| crystal | symmetry | theory | modulus of elasticity in shear [GPa] | Young's modulus [GPa] | experiment |
|---|---|---|---|---|---|
| TlSc3S5 | Pnma | r2SCAN+rVV10 | 26 | 66 | - |
| HgCd3O4 | Pmn21 | r²SCAN | 12 | 33 | - |
| BaW30Al4Ge2B32 | Cmmm | r²SCAN | 135 | 332 | - |
| Li2MgB4C4 | P2/c | r2SCAN+rVV10 | 123 | 295 | - |
| Ti6WN8 | Fm-3m | r²SCAN | 177 | 433 | - |
| NiSn2 | Fm-3m | r²SCAN | 36 | 97 | - |
| Y2Pd | Pnma | GGA-PBEsol | 21 | 57 | - |
| WMoSe2S2 | P-6m2 | r2SCAN+rVV10 | 31 | 78 | - |
| InGaO3 | Pnma | r²SCAN | 62 | 164 | - |
| wurtzite CdTe | P63mc | r2SCAN+rVV10 | 13 | 35 | CdTe (F-43m): shear modulus = 14.2 GPa, Young's modulus = 36.5 GPa (polycrystal, 298 K, hot-pressed) |
| CsTa8Ga2Sb4 | P4/mmm | r²SCAN | 31 | 79 | - |
| Mn5Pd2 | Immm | r²SCAN | 52 | 134 | - |